DFT results

r2SCAN predicts that WNbC2 (Amm2) has a D_calc of 11.38 g/cm³, a mean nearest-neighbour (NN) spacing of 2.200 angstrom, an a-axis lattice constant of 2.975 angstrom, a unit-cell edge length b of 5.715 angstrom, a unit cell dimension c of 10.33 angstrom and a mean bond length between the Nb site and its 6 nearest neighbours of 2.260 angstrom.

PBEsol predicts that La2Au4ZnGaIn2 (C222, #21) has a D(E) averaged from about 0.2 eV below to about 0.2 eV above EF of 0.566 states/eV per atom.